Computed values

Compound	Symmetry	Theory	Remark	Mixing enthalpy with respect to C2/c Sc<sub>3</sub>As<sub>2</sub>Se and C2/c Sc<sub>3</sub>As<sub>2</sub>S [meV/atom]
ordered Sc<sub>3</sub>As<sub>2</sub>Se<sub>0.5</sub>S<sub>0.5</sub>	No. 5	vdW-DF-cx	doubtful: it includes the strain energy of another functional's geometry	1.021